Computed values

Formula & Space group & System & Functional & Remark & Result \\
\hline
bare AlN(10$\bar{1}$0) surface & - & ordered monolayer of the carboxylic acid C5H10O2 (R-COOH → RCOO* + H*, R = butyl, H* on a surface anion), grafting density 2.59 molecules/nm², 2 per simulation cell & BEEF-vdW on rev-vdW-DF2 geometries & this kind of calculation missed its lab check; such changes were mostly too negative & WF shift vs. uncoated substrate (flat-band vacuum-level step) -1.53 eV \\
8-formula-unit perovskite BaZrO$_{3}$ cell containing 1 Sc and 1 Ta in place of Zr atoms & - & lowest-energy arrangement found, stress-free relaxation, SG P2/m, pseudocubic axes chosen so a ≤ b ≤ c, single domain at 0 K with strain fixed & DFT (PBEsol) & not checked against measurements; its symmetry isn't settled & effective k value along a over ±1 MV/cm 63.9; induced polarization P$_{ind}$ (1 MV/cm, E ∥ a) 5.57 μC/cm2; energy stored per unit volume at 1 MV/cm in the a direction 2.72 J/cm³ \\
a-In-Mg-O (In:Mg = 5:1) containing an H_i defect & - & averaged across sites & HSE06 hybrid DFT & a learned potential made the glass; not checked against measurements; leaves out levels buried in the valence band, so may be too shallow; some of its traps are shallow in r2SCAN, and may ionise in a larger cell & occupied defect-level position referred to E$_{CBM}$ (Kohn-Sham), q = -1, as a hydroxyl beside two trapped electrons -0.67 eV \\
WS$_{2}$ & - & primary W recoil, 2H, bonded to 6 S, 150-atom periodic cell, 0 K, lattice optimised with r2SCAN+rVV10, four-index PKA direction [-0.32 1 -0.68 -0.47], 16° from the closest bond, path 0.7 Å from the S atom lying 2.3 Å ahead, E$_{R}$ = 18.8 eV (single run) & r²SCAN molecular dynamics & - & recoil atom kinetic energy after 92.91 fs 2.51 eV; recoil atom kinetic energy after 139.53 fs 0.94 eV; recoil atom kinetic energy after 213.15 fs 0.68 eV; recoil atom kinetic energy after 314.17 fs 0.25 eV; recoil atom kinetic energy after 473.04 fs 0.01 eV; recoil atom kinetic energy after 706.6 fs 0.14 eV \\
1T-HfS$_{2}$-monolayer-supported Re6 cluster & - & lowest total energy among the structures sampled, no cluster-surface reaction & r²SCAN+rVV10 & this method missed its lab check; a much lower form may have been missed; rests on an intact structure that is metastable against reacting with the surface; the program warned about an electronic state; the flat form isn't level & cluster binding energy per atom vs. separated adatoms on the surface (positive = bound) 1.15 eV; energy per metal atom referenced to the bulk phase of the metal 2.96 eV; cluster binding energy per atom with respect to atoms in vacuum (> 0 if bound) 5.00 eV; binding energy relative to separate adsorbed clusters of 4 and 2 atoms (positive if bound) 4.31 eV \\
cubic ZnTe & F$\bar{4}$3m, No. 216 & vacancy on the Te sublattice next to Al at the Zn position (V$_\text{Te}$–Al$_\text{Zn}$), charge +1, Cs symmetry, local vibrational mode: the 3rd highest of 4 & r2SCAN meta-GGA & the structure may be metastable in r2SCAN & harmonic frequency ω 237 1/cm; ω$_{harm}$ (64-site cell, 1 k-point) 236 1/cm \\
adsorbate-free W(110) & - & surface W atom (bonded to 10 W, and to 2 C and Mg of the adsorbate; 0.2 Å above the adsorbate-free surface's top heavy atom; one of 2 alike) beside intact adsorbed MgCp2, surface concentration Γ = 0.88 nm⁻² & PBEsol ΔSCF on r²SCAN+rVV10 geometries & its lab check passed, but had no case like this; partly dissociated, with a bond stretched by over 18% & BE(W 4f7/2) relative to the Fermi edge with single-line experimental calibration 31.29 eV; ΔE$_{B}$(W 4f7/2) relative to the substrate line -0.10 eV \\
P segregated at the Σ9 (114)[1$\bar{1}$0] symmetric tilt grain boundary in fcc Cu & - & Γ = 1/1.08 atoms/nm² & r2SCAN meta-GGA & only its sign was checked against measurements; the fracture surfaces are metastable & solute-induced change in the work of separation per solute atom in the Rice-Wang model, solute staying where cleavage leaves it (negative = embrittling) -0.60 eV; areal change in separation energy caused by the solute, with no solute rearrangement to other sites on the fracture surface -0.09 J/m2 \\
In-Ga-O in the amorphous phase (In:Ga at. ratio 3:1) & - & In atom (bonded to 5 O and 1 H; to 6 O without the defect; 2.18 Å from the defect) at an O vacancy holding one H (charge +1; as H on metal; the missing O was bonded to 3 In and 1 Ga; nearest metals Ga at 2.0 Å, In at 2.1 Å, In at 2.2 Å, In at 2.4 Å and In at 3.6 Å) & LAK on r²SCAN geometries & such values missed their lab check, which had only other elements; a learned potential made the glass & quadrupole coupling constant C_Q of ¹¹⁵In 219 MHz \\
bare Ta(110) & - & F atom (in F3Si; bonded to Si) of reacted SiF4 (split into F3Si (on Ta) and F (on Ta)), coverage 0.81 per nm² & r²SCAN on r²SCAN+rVV10 geometries & other products may be lower & Q$_{Bader}$ of F (ground state) -0.84 e; F Bader charge (core-hole state, incl. hole charge) -0.06 e; core-hole-induced increase in the adsorbate's Bader electron count (overestimates CT) 0.67 \\
gaseous GeHMe3 & - & name: trimethylgermane & binary-encounter-Bethe (BEB) theory on G0W0 levels//ωB97X-D3(BJ) & not checked against measurements & incident electron energy at maximum ionization cross section 67 eV \\
CoSi & P213 & randomly placed interstitial N atoms, 6.2 per 100 lattice sites, begun with parallel moments & DFT (PBEsol) & - & atomic RMSD from ideal lattice sites 0.18 Å; maximum principal strain of any cell against the equal-volume ideal crystal, uncertainty up to 2 percentage points 1.1 %; average interstitial–Si coordination number 2.1; average interstitial–Co coordination number 2.5 \\